compound & space group & case & functional & remark & result \\
\hline
zinc blende AlAs & - & O$_\text{As}$–H$_\text{i}$ pair & DFT-r2SCAN & the host may rearrange around O_As–H_i(-2); at or just beyond a band edge in HSE06 & (0/2-) level relative to the valence band maximum 1.92 eV \\
low quartz (SiO$_2$) & - & Ga$_\text{Si}$–Hf$_\text{Si}$ pair & DFT-HSE06 & Ga_Si–Hf_Si(-1) is lower with its parts further apart & association energy for Fermi level in the middle of the gap (positive means attraction) -0.17 eV; association energy for Fermi level at the conduction band minimum (positive means attraction) -0.17 eV \\
CdAg$_2$SiS$_4$ & Pmn2$_1$ & neutral V$_\text{Cd}$, Cd-rich conditions & DFT-r2SCAN & - & energy of formation with atoms fixed at their unrelaxed positions 3.39 eV; change in total magnetization 0.0 Bohr magnetons \\
HfSiSe & P4/nmm & (001) face, top layer Se, then Hf & DFT-r2SCAN & - & change in distance of the outermost Se atoms from the slab midplane on relaxation 0.03 Å \\